Calculated properties

vdW-DF3-opt2 gives an atomically thin sheet of In2Si2TeS5 (remark: doubtful) an electron affinity of 4.73 eV.
r2SCAN predicts that orthorhombic La4SSe5(100) in No. 71 (8.6 Å film) has an electron affinity of 3.43 eV.